Calculated properties

According to RPBE at r2SCAN's lattice, the H-Ti pair (H_i–Ti_Si) in beta-silicon nitride (charge -2, Cs symmetry, local vibrational mode: the highest of 7) has a harmonic wavenumber (84-site cell, one k-point) of 1731 cm-1. According to DFT-PBEsol, the band of the bend of OH bonded to Si (mixed with the motion of the slab's own bonds; Si-O stretch of OH bonded to Si; the higher in wavenumber of 2 such; 4 modes per cell) at the reacting site before the step O-H* + Hf(OMe)4 → O-Hf(OMe)3* + MeOH on low-cristobalite SiO2(101) (single-silanol coverage: 4.9 nm⁻²) (supercell cross-section 1.6 nm²) (remark: such values missed their lab check in r2SCAN+rVV10) has a harmonic wavenumber (intensity-weighted mean) of 979 cm-1. At the ωB97X-D3(BJ) level, gaseous SnF3⁻ (singlet, anion of: tin trifluoride) shows a harmonic wavenumber (mode 1 of 6 in ascending order) of 166 cm-1, a harmonic wavenumber (mode 2 of 6 in ascending order) of 168 cm-1, a harmonic wavenumber (mode 3 of 6 in ascending order) of 209 cm-1, a harmonic wavenumber (mode 4 of 6 in ascending order) of 488 cm-1, a harmonic wavenumber (mode 5 of 6 in ascending order) of 488 cm-1 and a harmonic wavenumber (mode 6 of 6 in ascending order) of 522 cm-1. According to DFT-PBEsol, the band of the Si-H stretch of SiH2 bonded to two Si (the higher in wavenumber of 2 such; one mode per cell) at the reacting site before the step H* + H* → H2(g) (with one atom from each of two neighbouring top atoms that aren't dimerised (SiH-H and GeH-H); each site atom also has an outer H) on H-covered Si(001)-2×1 (2.4 nm² cell) has a harmonic wavenumber of 2120 cm-1. According to DFT-PBEsol, the band of the skeletal bend at S bonded to C and two Hf (mixed with the skeletal bend at Hf bonded to six O and S; skeletal bend at CH2 bonded to C and S; one mode per cell) at the reacting site after the step OH* + EtSH → SEt* + H2O on hydroxylated (-111)-oriented monoclinic HfO2 surface with 2.3 × 10¹⁴ terminal and 2.3 × 10¹⁴ bridging OH per cm² (supercell cross-section 1.3 nm²) (remark: such values missed their lab check in r2SCAN+rVV10; the product may have lower forms) has a harmonic wavenumber of 361 cm-1. According to RPBE at r2SCAN's lattice, the Mg-C pair (Mg_Al–C_Al) in alpha-alumina (charge 0, C1 symmetry, local vibrational mode: the 2nd highest of 3) (remark: its lab check passed, but had no case like this) has a harmonic wavenumber of 1336 cm-1. At the rev-vdW-DF2 level, the band of the rock of SiH3 bonded to Si (2 modes per cell) at the reacting site after the step Si2H6(g) → Si2H5* + H* (at two bonded surface atoms (bare Ge and bare Ge)) on H/Ge(110) (H-capped everywhere but the reacting site) (supercell cross-section 1.4 nm²) (remark: the product may have lower forms) shows a harmonic wavenumber (intensity-weighted mean) of 474 cm-1. According to r2SCAN+rVV10, the band of the rock of NH2 bonded to Al (3 modes per cell) at the reacting site after the step N-H* + MoO2Cl2 → N-MoO2Cl* + HCl on AlN(10-10) fully covered with Al–NH2 and N–H groups (one adsorbate per top-layer Al or N) (supercell cross-section 0.9 nm²) (remark: the product may have lower forms; less sure, as it couples to atoms that were held) has a harmonic wavenumber (intensity-weighted mean) of 737 cm-1 and a harmonic wavenumber with D in place of H of 562 cm-1. According to r2SCAN+rVV10, the band of the S-C stretch of CH2 bonded to C and S (mixed with the skeletal bend at Ru bonded to 9 Ru and S; one mode per cell) at the reacting site after the step EtSH → SEt* + H* (EtSH dissociates at a bond to H) on bare Ru(0001) (1.0 nm² cell) (remark: such values missed their lab check in r2SCAN+rVV10; the product may have lower forms) has a harmonic wavenumber of 632 cm-1 and a harmonic wavenumber with D in place of H of 601 cm-1. According to DFT (r2SCAN), the H-C pair (H_i–C_P) in InP (indium phosphide) (charge 0, C3v symmetry, local vibrational mode: the highest of 4, mainly a stretch of C-H) has a harmonic wavenumber of 2841 cm-1, a harmonic wavenumber (64-site cell, one k-point) of 2861 cm-1, a harmonic wavenumber (D in place of the defect's H) of 2081 cm-1 and a harmonic wavenumber (¹³C in place of ¹²C at the defect's C) of 2833 cm-1. At the ωB97X-D3(BJ) level, gaseous InH2Br⁻ (doublet, anion of: bromodihydridoindium) shows a harmonic wavenumber (mode 1 of 6 in ascending order) of 186 cm-1, a harmonic wavenumber (mode 2 of 6 in ascending order) of 407 cm-1, a harmonic wavenumber (mode 3 of 6 in ascending order) of 500 cm-1, a harmonic wavenumber (mode 4 of 6 in ascending order) of 605 cm-1, a harmonic wavenumber (mode 5 of 6 in ascending order) of 1584 cm-1 and a harmonic wavenumber (mode 6 of 6 in ascending order) of 1590 cm-1. According to RPBE at r2SCAN's lattice, the H-C pair (H_i–C_i) in diamond (carbon) (charge -1, Cs symmetry, local vibrational mode: the 2nd highest of 7 found about its light atoms) has a harmonic wavenumber of 1853 cm-1. At the rev-vdW-DF2 level, the band of the torsion of OH bonded to Ga (the higher in wavenumber of 2 such; 2 modes per cell) on hydroxylated β-Ga2O3(010) surface with 5.8 terminal and 5.8 bridging OH groups per nm² (supercell cross-section 1.4 nm²) (remark: such values missed their lab check in r2SCAN+rVV10) shows a harmonic wavenumber (intensity-weighted mean) of 707 cm-1. At the PBEsol at r2SCAN's lattice level, N on O's site in wurtzite ZnO (space group P63mc) (charge -1, C3v symmetry, local vibrational mode: the highest of 3, 2-fold degenerate) (remark: its lab check passed, but had no case like this) shows a harmonic wavenumber of 629 cm-1.